Calculated properties

According to r2SCAN+rVV10, the reaction AsH2C(CH3)3(g) → AsHC(CH3)3* + H* (dissociative adsorption; AsHC(CH3)3 goes to the In atom and H to the Sb atom) at two bonded surface atoms (bare In and bare Sb) on clean InSb(110) (1.80 nm² cell) has a Bader charge of the reacting Sb atom at the transition state of -0.36 e, a Bader charge of the reacting In atom at the transition state of 0.53 e, a Bader charge of the reacting As atom at the transition state of 0.29 e and a Bader charge of the reacting H atom at the transition state of -0.11 e. According to r2SCAN+rVV10, the reaction C2H5* + H* → C2H6(g) (recombinative desorption) at two bonded surface atoms (Al-C2H5 and Sb-H) on otherwise uncovered (110) surface of AlSb (1.61 nm² surface cell) has a Bader charge of the reacting Sb atom at the transition state of -1.09 e, a Bader charge of the reacting Al atom at the transition state of 1.94 e, a Bader charge of the reacting H atom at the transition state of -0.29 e and a Bader charge of the reacting C atom at the transition state of -0.54 e.